Computed values

crystal; space group; case; functional; result; measured
YAlIn2N4; No. 25; -; HSE; calculated smallest direct gap 1.437 eV; -
InAl2P3; P3m1; -; GGA-PBEsol; bulk modulus 79 GPa; -
ScAlO3; No. 155; +1.5% uniaxial deformation along [0001], cell otherwise fixed; rev-vdW-DF2; calculated smallest direct gap 4.522 eV; -
LiTaO3; No. 63; -; GW (G₀W₀@PBE); calculated band gap 5.73 eV; LiTaO3 (R3c): band gap 4.8 eV
SrLaInO4; I4mm; -; SevenNet-0 (machine-learned potential); volume 15.7 Å³ per atom; -
ordered CdSe0.5Te0.5; No. 160; -; bond-order (force field); "shear modulus (Hill average) 17.63 GPa; Young's modulus (Hill average) 46.61 GPa; elastic constant C11 68.33 GPa; elastic constant C12 35.90 GPa; elastic constant C13 28.27 GPa; elastic constant C33 72.19 GPa"; -
ordered W0.5Mo0.5O3; No. 38; at 3 GPa; GGA-PBE; volume 14.1 Å³ per atom; -
Pb2AlNbO6; P4/mmm; -; GGA-PBE; bulk modulus 170 GPa; -
Au3CuSn4; Pmma; +1% uniaxial strain along [001]; GGA-PBEsol; "lattice constant a 5.439 Å; lattice constant b 4.203 Å; lattice constant c 15.11 Å; density 10.86 g/cm³; mean distance to the nearest neighbour 2.739 Å; shortest distance from Cu to its first shell of neighbours 2.664 Å"; -
PbSn3Se8; No. 65; -; GGA-PBE; density of states within about 0.4 eV of the Fermi level 0.484 states/eV per atom; -
InGaS3; -; free-standing 2D crystal; HSE03; calculated smallest direct gap 1.599 eV; -
Na5LiS6; No. 38; -; LDA; calculated smallest direct gap 1.499 eV; -